Calculations on the reaction W-O + H2O → W-OH + H-O of one molecule with one W-O bond in WO<sub>3</sub> in the amorphous state (at one 1.69 Å bond picked as typical, with the attacked W bonded to 5 O, and the leaving O to 1 W, in the product) with r²SCAN+rVV10 (remark: a learned potential made the glass; its cells are open ones, with large voids; the attacked bond doesn't fully break) yield a leaving-group distance d(W–O_lg) at the attacked W of 1.88 Å, a distance of the molecule's oxygen atom from the attacked tungsten atom of 1.93 Å, an interatomic distance between the reacting molecule's O and the migrating H of 2.15 Å and an interatomic distance between the departing O and the migrating H of 0.97 Å.